DFT results

Crystal; Symmetry; Theory; V/N [A^3/atom]
hexagonal ZrNiP; P63/mmc; SCAN; 15